[RPBE-D3//r2SCAN+rVV10] NEt3 adsorbed on Si(100)-(2×1), with one H on each dimer atom, coverage 0.85 per nm², intact (remark: not checked against measurements): adsorption energy, defined as E(adsorbate/surface) − E(surface) − E(free adsorbate) = -0.38 eV
[RPBE-D3//r2SCAN+rVV10] HF adsorbed on α-quartz SiO2(10-10) with 7.6 vicinal silanols per nm², adsorbed without dissociation, 0.76/nm² (remark: the same calculation in r2SCAN+rVV10 missed its lab check): adsorption energy, defined as E(adsorbate/surface) − E(surface) − E(free adsorbate) = -0.48 eV
[ωB97M-V//r2SCAN+rVV10] SiH2(NEt2)2 adsorbed on chlorinated monoclinic HfO2(-111), with 2.3 terminal Cl and 6.9 bridging Cl per nm², adsorbed without dissociation, 0.57/nm² (remark: not checked against measurements): adsorption energy, defined as E(adsorbate/surface) − E(surface) − E(free adsorbate) = -0.81 eV
[HSE06-D3//r2SCAN+rVV10] Ti(OMe)4 adsorbed on bare α-Al2O3(0001), coverage 0.73 per nm², intact (remark: not checked against measurements; counts from the monomer, though the vapour can be largely dimers): adsorption energy, defined as E(adsorbate/surface) − E(surface) − E(free adsorbate) = -5.43 eV